- *N2O → *NO + *N on (CH3)3CN*-precovered Mo(110), 2.9 (CH3)3CN* nm⁻², simulation cell of 1.75 nm² in the surface plane: harmonic transition-state theory on RPBE//rev-vdW-DF2 (remark: an adsorbed state may be short-lived; it may split as it lands) log10 of the rate constant of the forward reaction in s⁻¹ at 200 °C 12.9, log10 of the rate constant of the forward reaction in s⁻¹ at 300 °C 12.9, log10 of the rate constant of the forward reaction in s⁻¹ at 400 °C 13.0
- C-type Y2O3, nitrogen dopant on an oxygen site (N(O)), total magnetic moment 0 μB for q = +1 and 1 μB for q = 0: HISS (remark: one charge is never the lowest (negative U); the spin is unsure) generalised configuration coordinate offset ΔQ between the +1 and 0 charge states 5.64 amu^½ Å, peak atomic displacement for the +1/0 charge-state pair 0.83 Å
- Zn2SnO4 (P4122) with In replacing 6.25% of the Zn atoms, i.e. 1.5×10²¹ In atoms per cm³, neutral dopants periodically arranged on sites of symmetry 2 with 6-fold oxygen coordination, undoped lattice constants from r2SCAN, SOC omitted: TASK on r2SCAN geometries (remark: not checked against measurements; another form is close in energy, and other methods may prefer it) number of conduction-band electrons per donor 1
- an O vacancy near the interface of amorphous Al2O3 on SnO(001), 1.7 Å into the amorphous Al2O3 from interface 1, total charge +1, reaction: H in the O vacancy → the vacancy + H on a nearby anion: r2SCAN+rVV10 (remark: one path at one site in one model; the products have a lower arrangement; only H's modes are counted; not checked against measurements) zero-point energy correction to the forward activation energy, with hydrogen -0.060 eV, zero-point energy of the transition state minus that of the reactant state, with deuterium -0.042 eV, ΔZPE‡_rev (H) -0.151 eV, ZPE correction to the reverse activation energy (D) -0.107 eV, ZPE(final state) − ZPE(initial state), H isotope 0.091 eV, ΔE_ZPE (reaction, D) 0.064 eV
- SrF2 surface with (111) orientation, reaction Sr* + TMEDA(g) → Sr(TMEDA)* (TMEDA = tetramethylethylenediamine) at a top Sr atom (originally bonded to 7 F), lateral cell area of 1.29 nm²: rev-vdW-DF2//r2SCAN+rVV10 (remark: not checked against measurements) ligand-uptake reaction energy -0.82 eV
- alpha-Al2O3 (R-3c), Se on O's site, charge +1, spin 1/2, about C2 symmetry, nucleus: Al with 5 O at 1.76 to 2.12 Å and 1 Se at 2.33 Å, 2.33 Å from the atom with the most spin, mean of 2 alike: HSE06 (remark: this charge is never the stable one; the isotropic part lacks core polarization) aluminum-27 A-tensor principal value closest to zero 5.97 MHz, ²⁷Al principal hyperfine constant Aii (middle in magnitude) 6.34 MHz, principal ²⁷Al hyperfine coupling of largest magnitude 16.6 MHz
- wurtzite ZnO (P6_3mc), vacancy-sulfur pair (V(O)–S(O)), M_tot = 0 μ_B at q = +2, M_tot = 1 μ_B at q = +1, metastable state at q = +1: r2SCAN (remark: one charge is never the lowest (negative U); such values missed their lab check) energy released on relaxing charge state +2 from the equilibrium geometry of charge state +1 to its own 1.15 eV, dimensionless Huang–Rhys coupling constant S for the defect relaxing in charge state +2 from its charge +1 geometry 78, energy of the effective phonon mode at charge +2, 1D configuration coordinate for the +2/+1 transition 13 meV, energy of the effective phonon mode at charge +1, 1D configuration coordinate for the +2/+1 transition 13 meV
- reaction Al(CH3)2Cl* → Al(CH3)2* + Cl* on Al-terminated γ-TiAl(110) precovered with 3.7 CH3CH(CH3)O per nm², simulation cell of 1.37 nm² in the surface plane: r2SCAN+rVV10//rev-vdW-DF2 (remark: the same calculation in rev-vdW-DF2 missed its lab check on clean surfaces' barriers; the layer rearranges into a higher form than its reference, and a lower one may exist; the search may have missed a lower arrangement of the layer; any barrier to entering the layer is left out; no saddle, as the path falls straight to the products; the slab's lower magnetic state isn't used) E_max(proposed path) − E(gas-phase reactant) -0.47 eV